FeMn<sub>2</sub>Hf<sub>3</sub> (P4/mmm, no. 123), (101) face, 11.8 Å film by PBEsol → γ<sub>surf</sub> 2.50 J/m^2
CoPdSb2 (P-3m1), (10-10) surface, 17.1 Å film by PET-OMat-S (machine-learned potential) → γ<sub>surf</sub> 0.77 J/m^2